Computed values

| formula | space group | system | theory | remark | ionisation energy [eV] |
|---|---|---|---|---|---|
| Ag3 Br1 I2 | Imm2 | (1 0 0) face, t_film = 11.3 Å | r²SCAN | - | 6.11 |
| strontium dioxide (SrO₂) | Immm | (1 0 0) face, t_film = 14.7 Å | HSE | - | 4.19 |
| SrYAgSTe2 | Cmcm | (010) surface, 21.4 Å film | HSE | - | 3.90 |
| Ga3 N1 P2 | Imm2 | (0 1 0) face, t_film = 10.9 Å | mBEEF | - | 5.69 |
| Pb1 S3 Sn2 | P3̄m1 | (112̄0) face, t_film = 4.1 Å | HSE | - | 5.20 |
| Cd1 Co2 F6 | P3̄1m | (101̄0) face, t_film = 13.4 Å | HSEsol | - | 7.12 |
| HfPtS3Se | - | P substituting for Se in a sheet, 16.7% P | r²SCAN | doubtful | 6.45 |
| Bi1 La3 N1 P1 | P2₁/m | (1 1 0) face, t_film = 7.7 Å | SOGGA | - | 3.46 |
| Ag1 La1 Se1 Te1 | R3̄m | (112̄0) face, t_film = 11.8 Å | r²SCAN+rVV10 | - | 4.73 |
| Au1 Br3 K1 | C2/m | (1 0 0) face, t_film = 16.2 Å | r²SCAN | - | 5.80 |
| ordered Cd₀.₅Zn₀.₅S | Cm | (0 1 0) face, t_film = 7.9 Å | r²SCAN | - | 6.27 |
| Cl3 Tl1 Zn1 | C2/m | (0 0 1) face, t_film = 19.4 Å | HSE | doubtful: the cell may not be fully relaxed | 7.80 |